{"formula": "gas-phase reaction HN(CH3)2 + cyclo[OSiH2OSiH2OSiH2OSiH2] → CH3N(CH3)SiH2OSiH2OSiH2OSiH2OH", "case": "second reactant: a molecular model of a siloxane ring of four Si; surface modeled: silica", "xc": "ωB97M-V//ωB97X-D3(BJ)", "Eckart tunneling factor at the highest transition state (100 °C)": 1, "Eckart tunneling factor at the highest transition state (200 °C)": 1, "Eckart tunneling factor at the highest transition state (300 °C)": 1, "Eckart tunneling factor at the highest transition state (400 °C)": 1}
{"formula": "monoclinic zirconium dioxide", "sg": "P2₁/c", "case": "O vacancy defect next to interstitial H, charge state 0, 3-fold coordinated O site, C1 symmetry", "xc": "r²SCAN", "remark": "the H fills the vacancy", "mean distance from H to 3 Zr neighbours (for the defect's H) [Å]": 2.142, "net spin moment [μB]": 1}
{"formula": "reaction of adsorbed TiCl₄ with adsorbed AlH₂ to give adsorbed AlH₂Cl and adsorbed TiCl₃ on Al-terminated γ-TiAl(110)", "xc": "harmonic transition-state theory on RPBE//rev-vdW-DF2", "remark": "a bond is so stretched that an adsorbate may be little more than its pieces; may include the slab's own magnetism", "log10 of the backward rate constant in s⁻¹ (300 °C, per site at unit coverages)": 7.8}
{"formula": "non-crystalline Nb₂O₅", "case": "one He atom, site of lowest insertion energy in one supercell, nearest atom of the unperturbed glass 2.78 Å from its center, tightest contact He–O 2.81 Å", "xc": "rev-vdW-DF2 on r2SCAN+rVV10 geometries", "remark": "not checked against measurements; a learned potential made the glass", "solution energy (from the free gas, negative if bound) [eV]": -0.02}
{"formula": "reaction SiN(CH3)2* + H* → HN(CH3)2* + Si* on Ru/Si-terminated CsCl-type RuSi(110)", "xc": "rev-vdW-DF2", "remark": "the saddle is only one stage's, and another may be higher; DFT didn't follow the whole path", "N-Si distance in the transition state (breaking bond) [Å]": 1.85, "N-H distance in the transition state (forming bond) [Å]": 1.46, "magnitude of the transition state's imaginary frequency (rigid slab) [cm-1]": 1131, "net Bader charge on the adsorbate in the transition state [e]": 0.28, "zero-point correction to the forward barrier [eV]": -0.05}
{"formula": "hydroxylated monoclinic HfO2(-111), with 2.3 terminal OH and 2.3 bridging OH per nm²", "case": "band of the skeletal bend at Si bonded to two C, N and O (mixed with the Hf-O stretch of O bonded to Hf and Si; the higher in wavenumber of 2 such; one mode per cell) at the reacting site after the step O-H* + SiMe2(NMe2)2 → O-SiMe2(NMe2)* + HNMe2, 1.3 nm² cell", "xc": "rev-vdW-DF2", "remark": "such values missed their lab check in r2SCAN+rVV10; the product may have lower forms; less sure, as it couples to atoms that were held", "harmonic wavenumber [cm-1]": 472}
{"formula": "gas-phase ion-pair formation e⁻ + SiCl2(OiPr) → SiCl2⁻ + OiPr⁺ (rearranged) + e⁻", "xc": "CCSD(T)//ωB97X-D3(BJ)", "remark": "not checked against measurements", "thermochemical threshold energy at 0 K [eV]": 7.67}
{"formula": "gas-phase dissociation InMe2(OCH2CF3) → InMe(OCH2CF3) + CH3", "xc": "r2SCAN-D4//ωB97X-D3(BJ)", "remark": "not checked against measurements", "bond dissociation energy at 0 K [eV]": 2.40}
{"formula": "clean Si(001)-2×1", "case": "reaction Te (adatom) + Si (top layer) → Te (top layer) + Si (adatom) (incorporation of an adatom), 2.36 nm² cell", "xc": "rev-vdW-DF2//r2SCAN+rVV10", "remark": "not checked against measurements", "incorporation energy (negative if favourable) [eV]": 0.32}
{"formula": "Σ3 (441)/(225) ATGB with a [1-10] tilt axis in bcc-W", "xc": "r²SCAN", "radius of the largest interstitial hole, to the nearest nucleus [Å]": 2.17}
{"formula": "WF₆ on an unsupported h-BN monolayer", "case": "coverage 0.74 × 10¹⁴ cm⁻², molecular state", "xc": "r2SCAN+rVV10", "net Bader charge on the adsorbate [e]": -0.03, "vacuum level shift on adsorption [eV]": 0.00}
{"formula": "amorphous TiO2 with 4.1 OH per nm²", "case": "inhibitor layer of butylphosphonic acid (bound by BuPO3H2 + OH* → PC4H10O3* + H2O), 1.46 nm² cell", "xc": "optB88-vdW//r2SCAN+rVV10", "remark": "r2SCAN+rVV10 missed its lab check on layers' densities and losses; one patch of a glass that a learned potential made", "reaction energy per added molecule (from 0 to 0.7 per nm²) [eV]": -1.51, "reaction energy per added molecule (from 0.7 to 1.4 per nm²) [eV]": -1.34, "reaction energy per added molecule (from 1.4 to 2 per nm²) [eV]": -1.20, "reaction energy per added molecule (from 2 to 2.7 per nm²) [eV]": -1.71, "reaction energy per added molecule (from 2.7 to 3.4 per nm²) [eV]": -1.23, "reaction energy per added molecule (from 3.4 to 4.1 per nm²) [eV]": -0.12}
{"formula": "SiHI⁻ formation by electron attachment to gas-phase SiHFI with loss of a neutral fluorine atom", "xc": "PBE0-D3(BJ)//ωB97X-D3(BJ)", "remark": "not checked against measurements", "thermochemical threshold energy at 0 K [eV]": 3.45}
{"formula": "gas-phase dissociative electron attachment e⁻ + InH(NEtMe) → In(NEtMe) + H⁻", "xc": "r2SCAN-D4//ωB97X-D3(BJ)", "remark": "not checked against measurements", "thermochemical threshold energy at 0 K [eV]": 0.50}
{"formula": "Al(C₂H₅)Br₂* → AlBr₂* + C₂H₅* on Al-terminated Al₃Ta(110)", "xc": "harmonic transition-state theory on rev-vdW-DF2", "remark": "this method missed its lab check on barriers; the saddle is mainly another motion than the bond's breaking", "log10 of the forward rate constant in s⁻¹ (200 °C)": 5.8, "log10 of the forward rate constant in s⁻¹ (300 °C)": 6.9, "log10 of the forward rate constant in s⁻¹ (400 °C)": 7.6, "log10 of the backward rate constant in s⁻¹ (300 °C, per site at unit coverages)": 10.9, "log10 of the reaction probability per collision from the gas (300 °C)": 0.0}
{"formula": "GaAs (F-43m) with Te replacing 3.12% of the As atoms (6.9×10²⁰ cm⁻³)", "case": "regularly spaced neutral dopants, constrained to the pristine r2SCAN cell, no SO coupling", "xc": "r²SCAN", "remark": "the same calculation in HSE06 missed its lab check", "rise of the absorption edge (undoped host with as many electrons in rigid bands) [eV]": 0.798, "optical effective mass (undoped host with as many electrons in rigid bands) [m_e]": 0.198, "unscreened plasma energy (undoped host with as many electrons in rigid bands) [eV]": 2.19}
{"formula": "amorphous In-Ga-Zn oxide (In:Ga:Zn = 4:2:3)", "case": "O atom (neighbours Ga at 1.94 Å (which has 5 O), Ga at 2.00 Å (5 O), In at 2.18 Å (5 O), In at 2.22 Å (6 O)), defect-free, quenched sample 1, 1 eV broadening, energy scale calibrated to ZnO's measured peak", "xc": "LAK with a full core hole on r2SCAN geometries", "remark": "not checked against measurements; a learned potential made the glass", "peak cross-section of the O K-edge absorption (1st of 4 peaks) [Mb]": 0.83, "peak cross-section of the O K-edge absorption (2nd of 4 peaks) [Mb]": 0.80, "peak cross-section of the O K-edge absorption (3rd of 4 peaks) [Mb]": 0.83, "peak cross-section of the O K-edge absorption (4th of 4 peaks) [Mb]": 0.33}
{"formula": "CH₂CC* + O* -> CHCC* + OH* on Ru (10-11)", "xc": "RPBE//rev-vdW-DF2", "remark": "not checked against measurements", "reaction energy (each species adsorbed separately) [eV]": 0.50}
{"formula": "bare Mo(110) surface", "case": "reaction Ru(EtCp)2 → C14H17Ru* + H* (by C-H scission; Ru(EtCp)2 = bis(ethylcyclopentadienyl)ruthenium) at a full inhibitor layer of acetic acid (bound by AcOH → C2H3O* + O* + ½ H2; 3.9 per nm²), A = 1.54 nm² per cell", "xc": "rev-vdW-DF2//r2SCAN+rVV10", "remark": "not checked against measurements", "transition-state energy (relative to the separated reactants) [eV]": 0.94, "activation barrier (from the adsorbed state) [eV]": 1.82, "shift of the transition-state energy by the inhibitor (inhibited less uninhibited surface, each at its best site) [eV]": 3.64, "reaction energy (from the separated reactants to the adsorbed products) [eV]": 0.08}
{"formula": "isolated system of one neutral ruthenium atom and one neutral palladium atom", "case": "lowest-energy state found, zero impact parameter, as a function of c.m. collision energy", "xc": "scalar-relativistic CCSD(T)", "remark": "not checked against measurements", "distance of closest approach (at 30 eV) [Å]": 1.389, "distance of closest approach (at 100 eV) [Å]": 1.138, "distance of closest approach (at 300 eV) [Å]": 0.916, "distance of closest approach (at 1000 eV) [Å]": 0.694, "distance of closest approach (at 3000 eV) [Å]": 0.4947}
{"formula": "4H-silicon carbide", "case": "native Si interstitial, 4H polytype, charge +2, C3v symmetry, atom: the defect's Si, with 3 C and 6 Si as neighbours", "xc": "r²SCAN", "on-site force constant (stiffest axis, with all other atoms held) [eV/Å²]": 29.4, "on-site force constant (middle axis, with all other atoms held) [eV/Å²]": 29.3, "on-site force constant (softest axis, with all other atoms held) [eV/Å²]": 23.5}
{"formula": "reaction SiH4* + I* → SiH3* + HI* on Si-terminated ZrSi2(021) (axes c < a < b)", "xc": "RPBE//rev-vdW-DF2", "remark": "not checked against measurements", "reaction energy (each species adsorbed separately) [eV]": 0.61}
{"formula": "the intermediate in the aqueous cleavage of the Ge-Si bond of GeH-Si at a corner of a ten-atom cage cut from silicon and capped with H, as on a (111) face, with Si elsewhere (a cluster model of SiGe) by water", "case": "3 further explicit waters, in pure water, direct path with no adduct; at this point: with the bond broken and a new group on the center", "xc": "ωB97M-V/SMD//B3LYP-D4", "intrinsic atomic orbital charge on the central Ge [e]": 0.45, "intrinsic atomic orbital charge on the leaving Si [e]": -0.22, "Ge-O Wiberg bond order (new bond)": 0.61}
{"formula": "unsupported 3-cation-layer (001) slab cleaved from ferroelectric o-Hf₀.₅Zr₀.₅O₂ (Pca21)", "case": "polar c axis, alternating Hf/Zr planes, 1 × (F⁻ added to the positive face, O → F on the negative face) per 26 Å² surface cell", "xc": "r2SCAN+rVV10", "remark": "the same calculation in HSE06 missed its lab check; the k-mesh can miss a band edge", "ionisation energy (from the bulk band edge, polarization's positive face) [eV]": 6.83, "ionisation energy (from the bulk band edge, polarization's negative face) [eV]": 8.16}